Compound, Symmetry, Case, Functional, Calculated band gap [eV]
CaCrIrGe₂, I4̄m2, -, HISS, 0.0
PbHg₂Zn₃Se₆, Pmm2, -, hybrid DFT (HSE06), 1.3
TlTaO₄, P2/c, -, HSEsol, 3.5
ordered Cs₀.₅K₀.₅NaTe, P4mm, -, rSCAN, 2.4
C7H7BrN2S, P-1, at 2 GPa, rVV10, 2.9
Y₅S₇, C2/m, -, r2SCAN+D3(BJ), 0.0
copper aluminum oxide, C2, -, HLE17, 1.2
CuMn₂Se₄, C2/m, -, hybrid DFT (HSE06), 0.0
HgPbSSe, P2/m, at 4.5 GPa, HSE03, 0.0
TaPt5, P-62m, -, DFT-PBEsol, 0.0
Au₄Ge, I4/m, -, DFT (r2SCAN), 0.0
ordered Mg₆ZnIn₁.₅Ga₀.₅, P6̄, -, rMS-RPBEl, 0.0